First-principles data

[PBE] Mg3ZnO4 (space group C2/m): average volume per atom = 9.7 Å³ per atom
[WC] ZnCd₅Te₆ (space group P31m): average volume per atom = 32.7 Å³ per atom